Simulation summary

| formula | symmetry | functional | result |
|---|---|---|---|
| Y2Ir2In | Immm, orthorhombic | r2SCAN | mean Bader charge (Y) 1.70 e; mean Bader charge (Ir) -1.72 e; mean Bader charge (In) 0.04 e |
| PuAl3 | R-3m, rhombohedral | r2SCAN | mean Bader charge (Pu) 0.61 e; mean Bader charge (Al) -0.20 e |
| ErIrGe | Pnma, orthorhombic | r2SCAN | mean Bader charge (Er) 1.64 e; mean Bader charge (Ir) -1.43 e; mean Bader charge (Ge) -0.21 e |
| hexagonal close-packed thulium | - | r2SCAN | mean Bader charge (Tm) 0.04 e |
| Mn5Rh6Al | Immm, orthorhombic | r2SCAN | mean Bader charge (Mn) 0.83 e; mean Bader charge (Rh) -1.01 e; mean Bader charge (Al) 1.95 e |
| Ti2Nb4Ge3C3 | C2/c, monoclinic | r2SCAN | mean Bader charge (Ti) 1.52 e; mean Bader charge (Nb) 1.38 e; mean Bader charge (Ge) -0.94 e; mean Bader charge (C) -1.91 e |
| La3TiO4Cl5 | Pnma, orthorhombic | r2SCAN | mean Bader charge (La) 2.18 e; mean Bader charge (Ti) 2.30 e; mean Bader charge (O) -1.26 e; mean Bader charge (Cl) -0.76 e |
| RbBaTaSe4 | P21/m | r2SCAN+rVV10 | mean Bader charge (Rb) 0.83 e; mean Bader charge (Ba) 1.47 e; mean Bader charge (Ta) 1.80 e; mean Bader charge (Se) -1.02 e |